Computed values

## wurtzite AlN in P63mc, Zr on Al's site next to a vacancy of Al, charge -1, spin 1/2, about C1 symmetry, nucleus: Al with 4 N at 1.86 to 1.89 Å, 1.89 Å from the atom with the most spin
PBEsol on HSE06 geometries results
spin density integrated over the atom's Voronoi cell: 0.004 electrons

## β-Si3N4 in P63/m, aluminum–titanium defect pair (Al_Si–Ti_Si), charge 0, spin 1/2, about C1 symmetry, nucleus: Si with 4 N at 1.73 to 1.74 Å, 3.34 Å from the atom with the most spin
HSE06 results
spin density integrated over the atom's Voronoi cell: 0.000 electrons
site-projected net spin of s character (PAW sphere): -0.001 electrons
p-orbital spin population in the atom's PAW sphere: -0.001 electrons
atomic d spin population ρ_d (PAW sphere): 0.001 electrons

## HfO2 in Pca21, C on O's site next to Si on Hf's site, charge -1, spin 1/2, on the O site with 4 Hf at a mean 2.18 Å, about C1 symmetry, nucleus: Si with 3 O at 1.68 to 1.74 Å and 1 C at 1.86 Å, part of the defect, 1.86 Å from the atom with the most spin
PBEsol on HSE06 geometries results
remark: this charge is never the stable one; the electron may be partly the host's own
spin density integrated over the atom's Voronoi cell: 0.002 electrons

## zinc-blende InP, nitrogen–oxygen defect pair (N_P–O_P), charge 0, spin 1/2, about Cs symmetry, nucleus: P with 4 In at 2.56 Å, 6.55 Å from the atom with the most spin, mean of 2 alike
DD-PBE0 on HSE06 geometries results
spin density integrated over the atom's Voronoi cell: 0.013 electrons

## sinoite (Si2N2O), substitutional chromium impurity at the silicon site, charge -1, spin 3/2, about C1 symmetry, nucleus: Si with 1 O at 1.63 Å and 3 N at 1.68 to 1.74 Å, 3.17 Å from the atom with the most spin
PBEsol on HSE06 geometries results
spin density integrated over the atom's Voronoi cell: 0.013 electrons

## zinc-blende GaAs in F-43m, gallium–hydrogen defect pair (Ga_As–H_i), charge 0, spin 1/2, about Cs symmetry, nucleus: Ga with 4 As at 2.45 to 2.46 Å, 6.08 Å from the atom with the most spin
r²SCAN on HSE06 geometries results
spin density integrated over the atom's Voronoi cell: 0.022 electrons

## cubic Y2O3 in Ia-3, hafnium–nitrogen defect pair (Hf_Y–N_O), charge -1, spin 1/2, on the Y site with 6 O at a mean 2.28 Å, about C1 symmetry, nucleus: Y with 6 O at 2.24 to 2.38 Å, 3.81 Å from the atom with the most spin
r²SCAN on HSE06 geometries results
spin density integrated over the atom's Voronoi cell: 0.125 electrons

## HfZrO4 in Pc, silicon–oxygen defect pair (Si_Hf–O_i), polar orthorhombic phase, Hf and Zr in alternate (001) planes, charge -1, spin 1/2, about C1 symmetry, nucleus: O with 1 Si at 1.75 Å, 1 O at 1.98 Å and 2 Zr at 2.14 to 2.29 Å, part of the defect and with the most spin
r²SCAN on HSE06 geometries results
remark: this charge is never the stable one
spin density integrated over the atom's Voronoi cell: 0.468 electrons

## c-Si, bismuth–platinum defect pair (Bi_Si–Pt_Si), charge 0, spin 1/2, about Cs symmetry, nucleus: Si with 3 Si at 2.34 Å and 1 Bi at 2.63 Å, 4.43 Å from the atom with the most spin
r²SCAN on HSE06 geometries results
remark: the ground state is unsure
spin density integrated over the atom's Voronoi cell: 0.066 electrons

## rutile SnO2 in P42/mnm, Zn on Sn's site next to interstitial H, charge 0, spin 1/2, about C1 symmetry, nucleus: Sn with 6 O at 2.05 to 2.08 Å, 4.85 Å from the atom with the most spin
PBEsol on HSE06 geometries results
spin density integrated over the atom's Voronoi cell: 0.000 electrons

## monoclinic ZrO2 in P21/c, aluminum–hydrogen defect pair (Al_Zr–H_i), charge -1, spin 1/2, about C1 symmetry, nucleus: O with 4 Zr at 2.16 to 2.28 Å, 2.18 Å from the atom with the most spin
r²SCAN on HSE06 geometries results
remark: this charge is never the stable one
spin density integrated over the atom's Voronoi cell: 0.065 electrons

## hexagonal La2O3, yttrium–vacancy defect pair (Y_La–v_O), charge +1, spin 1/2, on the O site with 6 La at a mean 2.73 Å, about Cs symmetry, nucleus: La with 7 O at 2.35 to 2.75 Å, 3.82 Å from the atom with the most spin
DD-PBE0 on HSE06 geometries results
spin density integrated over the atom's Voronoi cell: 0.001 electrons